DFT results

r²SCAN+rVV10 predicts that a single adsorbed silver atom on (100)-oriented copper strained 3% in biaxial tension has a ΔEex (exchange with a surface atom) of 0.268 eV.
r²SCAN+rVV10 predicts that a Co adatom on Mo(211) (remark: functionals disagree on its spin; the slab's magnetism may be an artefact) has a ΔEex (exchange with a surface atom) of 0.592 eV.
r²SCAN+rVV10 gives a lone Co adatom on two epitaxial Ag monolayers strained to the in-plane lattice of the underlying Ru(0001) (remark: a lower site may have been missed; the adatom is metastable, as it's lower once it enters or rearranges the surface; the adatom is partly embedded, or the surface buckles under it; the added element's arrangement is assumed) a ΔEex (exchange with a surface atom) of -0.723 eV.